Crystal	Case	Theory	Remark	Result
dissociation of adsorbed N₂H₄ into 2 adsorbed NH₂ on Rh(211) at a Cl precoverage of 5.6 nm⁻²	surface cell area 1.07 nm²	rev-vdW-DF2	this method missed its lab check on clean surfaces' barriers	activation barrier from the adsorbed reactant 0.82 eV; reverse activation barrier from the separately adsorbed products 1.68 eV; energy of the transition state less that on the clean surface, both relative to the gas 0.39 eV
the reaction (EtCp)* → cyclo[C(CHCH3)CHCHCHCH]* + H* on Al-terminated NiAl(100)	-	rev-vdW-DF2	this method missed its lab check	activation barrier from the adsorbed reactant 0.81 eV